Simulation summary

With DFT-PBE, we obtain for SnPbSi4C3Ge3 in Cm a density of states N(E) averaged over approximately E_F ± 0.4 eV of 0.291 states/eV per atom. With DFT (LDA), we obtain for SnTe2 in Pa-3 (remark: doubtful) a density of states N(E) averaged over approximately E_F ± 0.4 eV of 0.559 states/eV per atom.